Simulation summary

Compound & System & Theory & Remark & Result \\
\hline
SiH2Cl2(ads) → SiH2Cl(ads) + Cl(ads) on C54 TiSi2(111) (Si termination, C6H6 precoverage 1.7 nm⁻²) & surface cell area 1.82 nm² & optB88-vdW//rev-vdW-DF2 & the same calculation in rev-vdW-DF2 missed its lab check on clean surfaces' barriers; the saddle has no imaginary mode on a rigid slab; the clean surface's value is doubtful; the clean surface's cell may differ in width & E_TS(covered) − E_TS(clean), both relative to the gas phase -0.34 eV \\
Si(111), with one OH on each top Si atom, after replacing 2.6 OH per nm² by Cl & 1.15 nm² cell & r2SCAN+rVV10 & - & number of severed backbonds in the slab cell 0 \\
AlN(10-10) passivated with one OH group on every outermost Al and one H atom on every outermost N & band of the Hf-Cl stretch of Cl bonded to Hf (2 modes per cell) at the reacting site after the step O-H* + HfCl4 → O-HfCl3* + HCl, cell area 0.9 nm² & r2SCAN+rVV10 & the product may have lower forms & average length of the bonds undergoing the stretching vibration 2.375 angstrom; bond-parallel Cartesian force constant k_∥ between the two bonded atoms 11.1 eV/Å² \\
amorphous In-Ga-Zn-O (In:Ga:Zn = 5:1:6) & O atom (bonded to 1 In, 1 Ga and 1 Zn; 3.06 Å from the defect) at interstitial H (charge -1; as a hydroxyl; nearest metals Zn at 2.6 Å, In at 2.7 Å, Ga at 2.8 Å, Zn at 2.8 Å and In at 2.8 Å) & r2SCAN meta-GGA & not checked against measurements; a learned potential made the glass; it may ionize in a larger cell; metals trap two of the electrons, and in HSE06 such forms are almost never as stable as charge +1; without the cell's charged background, about 0.2 eV higher per unit of positive charge; with the core hole its sign may differ & initial-state O 1s core-level shift (CLS) from the mean O binding energy in the defect-free film -0.19 eV; initial-state ΔBE(O 1s) vs. the same atom without the defect 0.01 eV \\
HCOOH* → HCOO* + H* on Rh(111) precovered with 1.3 hfac nm⁻² & 1.57 nm² cell, hfac: hexafluoroacetylacetonate & harmonic transition-state theory on RPBE//rev-vdW-DF2 & any barrier to entering the layer is left out & common logarithm of the reaction probability per surface collision from the gas phase at 300 °C, layer blocking not included -7.5 \\
hydroxylated m-HfO2(-111) with 2.3 terminal OH, 2.3 bridging OH and 2.3 H2O per nm² & F atom (bonded to Hf of the surface) of reacted NF3 (split into FNO (with O from the slab, with no bond to the surface) and 2 × F (on Hf)), adsorbed at an areal density of 0.76/nm² & r2SCAN+rVV10 & other products may be lower & F(adsorbate)-Hf(surface) bond distance 1.98 angstrom; perpendicular height above the outermost heavy atom of the adsorbate-free substrate 0.0 angstrom \\
CF4 on the (111) face of fluorinated bixbyite In2O3 with 3.4 bridging F/nm² & molecular adsorption, coverage 0.56 nm⁻² & r2SCAN+rVV10 & - & shortest nonbonded F···In distance between adsorbate F and surface In 2.86 angstrom; largest-magnitude change in C-F bond length on adsorption (signed) -0.017 angstrom \\
dissociation of Mo(N(CH3)2)4* into Mo(CH3NCH2)(N(CH3)2)3* and H* on Mo(110) with 14.3 preadsorbed Zn atoms per nm² & surface cell area 1.75 nm² & rev-vdW-DF2 & this method missed its lab check on clean surfaces' barriers; the barrier may be too high, as the path starts above the reactants' lowest state & energy barrier for the surface reaction from the adsorbed initial state 1.48 eV; apparent activation energy relative to the gas-phase reactant 0.51 eV \\